DFT results

With GGA-PBEsol, we obtain for the (1 1 0) cubic RuFeRhGa surface [F-43m, cubic] (4.2-Å-thick slab) an avg. NN distance r_NN of 2.479 Å, a slab thickness between the outermost nuclei of 2.483 Å and a closest atom–atom distance of 2.435 Å.
With r²SCAN, we obtain for the (100) surface of V8Au [I4/mmm] (4.4 Å film) an avg. NN distance r_NN of 2.441 Å, a slab thickness between the outermost nuclei of 2.921 Å and a closest atom–atom distance of 2.368 Å.